Computed values

RbInGe (P63/mmc), element: In
functional: r2SCAN+rVV10
field gradient Vzz at In: 19.60 10²¹ V/m²
asymmetry η of the gradient at In: 0.00
quadrupole coupling of ¹¹⁵In: 365.83 MHz
frequency of ¹¹⁵In's highest NQR line: 60.97 MHz